Computed values

Q: What does DFT-r2SCAN give for AgAu2 (P-3m1)?
A: The plasma energy ħω_p is 8.40 eV, the rms electron group velocity at E_F is 13.3 ×10⁵ m/s, the ρ·λ is 9.55 ×10⁻¹⁶ Ω m², the smallest principal plasma frequency is 8.37 eV, the plasma frequency along the direction where it is highest is 8.47 eV and the ρλ product along the best axis is 9.22 ×10⁻¹⁶ Ω m².

Q: What does r2SCAN+rVV10 give for La6GeAs2Se3 (C2/m)?
A: The plasma energy ħω_p is 3.53 eV, the rms electron group velocity at E_F is 6.59 ×10⁵ m/s, the ρ·λ is 26.7 ×10⁻¹⁶ Ω m², the smallest principal plasma frequency is 3.45 eV, the plasma frequency along the direction where it is highest is 3.58 eV and the ρλ product along the best axis is 25.8 ×10⁻¹⁶ Ω m².

Q: What does DFT-r2SCAN give for Mg5PdPt6 (Immm)?
A: The plasma energy ħω_p is 5.05 eV, the rms electron group velocity at E_F is 6.91 ×10⁵ m/s, the ρ·λ is 14.3 ×10⁻¹⁶ Ω m², the smallest principal plasma frequency is 4.55 eV, the plasma frequency along the direction where it is highest is 5.52 eV and the ρλ product along the best axis is 12.9 ×10⁻¹⁶ Ω m².

Task: estimate the DFT-r2SCAN result for MgTc2Zr3 (P4/mmm).
Answer: plasma energy ħω_p 3.89 eV, rms electron group velocity at E_F 4.24 ×10⁵ m/s, ρ·λ 15.2 ×10⁻¹⁶ Ω m², smallest principal plasma frequency 3.65 eV, plasma frequency along the direction where it is highest 4.01 eV and ρλ product along the best axis 13.9 ×10⁻¹⁶ Ω m²